With PBEsol on r²SCAN geometries, we obtain for F on O's site (1.9 Å into the amorphous ZrO2 from the electrode's outer plane; nearest its centre are F at 0.0 Å, Ti at 2.1 Å and Zr at 2.2 Å) in a stack of TiN(001)/a-ZrO$_2$/TiN(001) stack with 5.2 extra O atoms per nm² (remark: atoms' shifts narrowly missed their lab check; one small model of the interface) an initial-state Ti 2p binding-energy shift caused by the defect (mean over 2 atoms 3.5 Å from the defect's centre) of 0.05 eV.